First-principles data

r2SCAN predicts that YSc2PtAu2In3 [Amm2, orthorhombic] has a states at Fermi level with spin-orbit coupling of 0.43 per eV per atom.
r2SCAN predicts that La2VPt3Ge4 [P-4m2, tetragonal] has a states at Fermi level with spin-orbit coupling of 0.30 per eV per atom.
r2SCAN predicts that Hf2ZrCo [P4/mmm, tetragonal] has a states at Fermi level with spin-orbit coupling of 0.80 per eV per atom and a cohesive energy with spin-orbit coupling of 5.74 eV/atom.
r2SCAN gives Sr2GaSn3 [Cm, monoclinic] a states at Fermi level with spin-orbit coupling of 0.36 per eV per atom.
r2SCAN gives Hf3Ni4Si4 [Immm, orthorhombic] a states at Fermi level with spin-orbit coupling of 0.22 per eV per atom and a cohesive energy with spin-orbit coupling of 5.87 eV/atom.
r2SCAN predicts that Sr2Pt4CuAl3 [P-4m2] has a states at Fermi level with spin-orbit coupling of 0.42 per eV per atom.
r2SCAN gives Sc3CuAl3Sn2 [P-62m, hexagonal] a states at Fermi level with spin-orbit coupling of 0.46 per eV per atom.
r2SCAN gives ordered ScSb0.2As0.8 [I4/m, tetragonal] a states at Fermi level with spin-orbit coupling of 0.12 per eV per atom.